Computed values

alpha-Al2O3, (Hf_Al–C_Al) defect complex, C3 geometry, q = +2
functional: DFT-r2SCAN
interatomic distance d_C–O from the defect C, averaged over 3 adjacent O atoms: 1.298 Å
total spin magnetic moment: 0 Bohr magnetons

amorphous In-Ga-Zn oxide (In:Ga:Zn = 1:3:2), Zn atom (bonded to 4 O at 1.92 to 2.20 Å), defect-free, quenched sample 1
functional: DFT-r2SCAN
remark: such values missed their lab check; a learned potential made the glass
electric quadrupole interaction constant C_Q(⁶⁷Zn): 27.6 MHz
EFG tensor asymmetry: 0.85